## vacuum-separated Hf0.5Zr0.5O2 (100) slab containing 6 cation planes and constructed from the nonpolar orthorhombic structure (space group Pbcn), indexed with a = 4.9 Å, b = 5.7 Å, c = 5.2 Å, alternating Hf/Zr layers, coverage of 2 H2O per 30 Å² surface cell on each side
one-shot HSE06 on r²SCAN+rVV10 orbitals and geometries results
remark: not checked against measurements; sensitive to the arrangement of H
ionization energy shift with respect to the bare film (referenced to the bulk band edge, average of both faces): -0.43 eV

## free-standing (010) slab of polar orthorhombic (Pca21) ZrO2 with 6 cation layers, polar axis [001], HF-covered surfaces (2 HF/27 Å² each)
one-shot HSE06 on r²SCAN+rVV10 orbitals and geometries results
remark: not checked against measurements; sensitive to the arrangement of H
ionization energy shift with respect to the bare film (referenced to the bulk band edge, average of both faces): -0.44 eV

## vacuum-separated HfO2 (-101) slab containing 8 cation layers and constructed from the monoclinic structure (space group P21/c), NH substituted for O on both faces, 1 per face per 35 Å² cell
one-shot HSE06 on r²SCAN+rVV10 orbitals and geometries results
remark: not checked against measurements; sensitive to the arrangement of H
ionization energy shift with respect to the bare film (referenced to the bulk band edge, average of both faces): -0.64 eV

## 6-cation-layer brookite TiO2(001) slab in vacuum, indexing cell 9.2 Å × 5.4 Å × 5.1 Å, NH3 uptake of 2 per 50 Å² per side
one-shot HSE06 on r²SCAN+rVV10 orbitals and geometries results
remark: not checked against measurements; sensitive to the arrangement of H
ionization energy shift with respect to the bare film (referenced to the bulk band edge, average of both faces): -1.31 eV

## free-standing Al2O3(100) (θ parent phase, C2/m, thickness of 6 cation layers), Miller indices referred to a 11.8 × 2.9 × 5.6 Å cell, 2×1 surface cell, 5 H2O adsorbed per 33 Å² cell on each surface
one-shot HSE06 on r²SCAN+rVV10 orbitals and geometries results
remark: not checked against measurements; some molecules are loosely bound and turn easily; sensitive to the arrangement of H
ionization energy shift with respect to the bare film (referenced to the bulk band edge, average of both faces): -2.28 eV

## unsupported ultrathin film of rutile-phase SnO2 (P42/mnm) consisting of 4 cation planes parallel to (110), 2 × (NH in place of O) per 43 Å² on each face, 2×1 supercell
one-shot HSE06 on r²SCAN+rVV10 orbitals and geometries results
remark: not checked against measurements; sensitive to the arrangement of H
ionization energy shift with respect to the bare film (referenced to the bulk band edge, average of both faces): -1.67 eV